Calculations on an atomic F overlayer on stepped Ir(211) (5.5 F atoms/nm²) with RPBE on rescaled rev-vdW-DF2 geometries (remark: the same calculation in rev-vdW-DF2 missed its lab check on pure metals) yield a per-F average adsorption energy relative to gaseous HF minus one-half gaseous H2, negative if exothermic of -0.02 eV.